Relaxed structures from a DFT study of Sn on In's site next to Zn on Ga's site in InGaAs2 (P-4m2); In and Ga in alternate (001) planes (the real alloy is mostly random)

They can include metastable forms, forms that only their symmetry keeps from distorting, and reference structures, such as a clean host or a free molecule. Many lattices were held, and may come from another functional. Learned potentials proposed many of the starting structures, and made any amorphous part.

A supercell with the defect (108 As, 53 Ga, 53 In, 1 Sn and 1 Zn atoms), relaxed in r2SCAN:
216
Lattice="12.459 -12.459 0 12.459 12.459 0 0 0 17.7673" pbc="T T T"
Sn 12.444 -12.43 0.015
In 8.297 -8.292 -0.001
In 12.459 -4.164 0.006
In 16.61 -4.159 0.009
In 20.753 -4.162 0.001
In 4.164 -4.148 0.01
In 8.308 -4.147 0.002
In 4.189 0.035 0.049
In 8.301 0.005 0
In 12.457 0 0
In 16.615 0.001 0.001
In 20.744 0.004 0.029
In 4.18 4.137 0.018
In 8.307 4.152 -0.001
In 16.611 4.156 0
As 12.459 -10.379 1.612
As 8.306 -6.223 1.611
As 12.466 -6.24 1.613
As 16.607 -6.23 1.613
As 4.161 -2.075 1.613
As 8.308 -2.071 1.609
As 12.459 -2.078 1.606
As 16.608 -2.074 1.607
As 20.752 -2.083 1.609
As 4.169 2.093 1.627
As 8.327 2.08 1.607
As 12.465 2.082 1.605
As 16.604 2.079 1.606
As 20.735 2.091 1.608
As 8.303 6.228 1.61
As 12.459 6.241 1.608
As 16.613 6.23 1.609
As 12.465 10.391 1.596
Ga 6.237 2.077 2.935
Ga 22.816 2.06 2.935
Ga 6.23 -6.231 2.965
Ga 10.387 -6.24 2.96
Ga 14.539 -6.237 2.994
Ga 2.11 -2.058 3.003
Ga 6.236 -2.072 2.971
Ga 10.384 -2.08 2.962
Ga 14.533 -2.072 2.965
Ga 18.675 -2.082 2.97
Ga 22.817 -2.056 2.967
Zn 2.112 2.062 2.972
Ga 10.394 2.074 2.96
Ga 14.534 2.074 2.963
Ga 18.668 2.076 2.968
Ga 6.221 6.219 2.964
Ga 10.379 6.228 2.959
Ga 14.539 6.219 2.962
As 10.398 -8.321 4.304
As 14.528 -8.312 4.289
As 6.229 -4.154 4.318
As 10.384 -4.159 4.315
As 18.686 -4.158 4.318
As 14.535 -4.14 4.316
As 2.077 -0.001 4.308
As 6.226 0.007 4.315
As 10.383 -0.001 4.317
As 14.534 0.003 4.317
As 18.686 -0.002 4.319
As 22.847 0.006 4.322
As 6.223 4.145 4.315
As 14.535 4.148 4.317
As 10.382 4.154 4.316
As 18.688 4.153 4.319
As 10.391 8.314 4.306
As 14.527 8.294 4.307
In 8.32 -8.308 5.91
In 12.49 -8.29 5.909
In 16.58 -8.295 5.9
In 8.308 -4.151 5.925
In 12.461 -4.152 5.925
In 16.608 -4.154 5.928
In 4.148 -4.144 5.92
In 20.767 -4.146 5.917
In 0.031 -0.014 5.916
In 4.132 -0.013 5.911
In 8.298 0.003 5.918
In 12.457 0.001 5.924
In 16.609 0.001 5.927
In 20.765 0.003 5.923
In 8.296 4.156 5.917
In 12.457 4.156 5.924
In 16.612 4.157 5.926
In 12.461 8.312 5.928
As 12.461 -10.379 7.512
As 8.307 -6.231 7.528
As 12.453 -6.226 7.535
As 16.615 -6.231 7.533
As 4.157 -2.076 7.537
As 8.305 -2.073 7.531
As 12.458 -2.074 7.532
As 16.612 -2.075 7.533
As 20.766 -2.074 7.531
As 4.15 2.079 7.511
As 8.303 2.08 7.529
As 12.458 2.079 7.531
As 16.613 2.079 7.532
As 20.769 2.081 7.529
As 8.307 6.235 7.527
As 12.459 6.232 7.531
As 16.611 6.236 7.529
As 12.454 10.382 7.539
Ga 10.394 -10.384 8.872
Ga 10.382 -6.228 8.885
Ga 14.536 -6.231 8.88
Ga 6.229 -2.083 8.887
Ga 10.381 -2.078 8.883
Ga 14.535 -2.079 8.884
Ga 18.689 -2.08 8.884
Ga 2.077 2.075 8.866
Ga 6.218 2.074 8.873
Ga 10.378 2.073 8.881
Ga 14.535 2.073 8.883
Ga 18.692 2.074 8.882
Ga 6.229 6.229 8.885
Ga 10.38 6.225 8.882
Ga 14.536 6.226 8.883
Ga 18.689 6.226 8.883
Ga 10.382 10.375 8.886
Ga 14.537 10.377 8.882
As 10.383 -8.309 10.235
As 14.537 -8.311 10.233
As 6.226 -4.156 10.244
As 10.381 -4.153 10.24
As 14.536 -4.154 10.238
As 18.692 -4.152 10.243
As 2.077 0 10.231
As 6.226 0 10.237
As 10.381 -0.001 10.237
As 14.536 -0.002 10.238
As 18.69 -0.001 10.238
As 22.843 0 10.233
As 6.223 4.148 10.238
As 18.693 4.149 10.24
As 10.381 4.15 10.236
As 14.536 4.151 10.237
As 10.38 8.301 10.24
As 14.537 8.304 10.239
In 12.461 -12.454 11.834
In 8.313 -8.306 11.847
In 12.462 -8.293 11.836
In 16.605 -8.308 11.849
In 16.611 -4.152 11.844
In 8.306 -4.148 11.843
In 12.46 -4.149 11.844
In 4.148 0.006 11.842
In 8.303 0.003 11.841
In 12.458 0.001 11.843
In 16.612 0.001 11.844
In 20.77 0.004 11.839
In 8.302 4.152 11.839
In 12.458 4.151 11.841
In 16.613 4.155 11.842
In 8.309 8.311 11.849
In 12.46 8.3 11.838
In 4.148 -4.144 11.853
As 12.461 -10.377 13.447
As 8.302 -6.225 13.448
As 8.307 6.23 13.447
As 12.46 10.385 13.445
As 12.461 -6.225 13.453
As 16.611 -6.228 13.453
As 4.143 -2.063 13.464
As 8.305 -2.074 13.451
As 12.46 -2.074 13.453
As 16.613 -2.075 13.453
As 20.77 -2.066 13.458
As 4.144 2.072 13.466
As 8.304 2.078 13.451
As 12.459 2.077 13.452
As 16.614 2.078 13.452
As 20.772 2.072 13.459
As 12.46 6.228 13.451
As 16.613 6.232 13.451
Ga 10.395 -10.354 14.802
Ga 14.521 -10.352 14.816
Ga 6.229 -6.23 14.804
Ga 10.378 -6.219 14.796
Ga 14.537 -6.23 14.81
Ga 6.232 -2.081 14.806
Ga 10.382 -2.078 14.805
Ga 14.536 -2.081 14.808
Ga 18.688 -2.084 14.808
Ga 6.231 2.077 14.81
Ga 10.381 2.071 14.804
Ga 14.536 2.071 14.806
Ga 18.689 2.077 14.807
Ga 6.233 6.226 14.8
Ga 10.381 6.214 14.798
Ga 14.537 6.217 14.801
Ga 10.393 10.348 14.797
Ga 14.521 10.36 14.811
As 10.371 -8.288 16.155
As 14.546 -8.296 16.18
As 6.231 -4.155 16.16
As 10.384 -4.152 16.161
As 14.536 -4.154 16.164
As 18.683 -4.157 16.159
As 2.078 0.002 16.191
As 6.222 -0.007 16.154
As 10.38 -0.002 16.16
As 14.538 -0.003 16.161
As 18.695 -0.003 16.157
As 22.836 -0.009 16.166
As 10.383 4.148 16.158
As 14.536 4.149 16.16
As 6.235 4.159 16.153
As 18.685 4.153 16.158
As 10.372 8.289 16.159
As 14.546 8.293 16.163
In 12.459 8.298 17.743
In 12.445 -8.309 17.755
In 12.458 4.16 17.766
